DFT results

Au in an interstitial position in wurtzite CdSe was studied in DFT-HSE06, where its nearest-neighbor Au-Se distance (charge state +1) equals 2.40 Å.

Within DFT-HSE06, Au on As's site in As2Se3 [C2/m] (on the 4i site with 3 Se neighbours at a mean 2.47 Å) is found to have a nearest-neighbor Au-Se distance (charge state -2) of 2.43 Å and a magnitude of the Au displacement from its lattice site for defect charge -2 of 1.11 Å.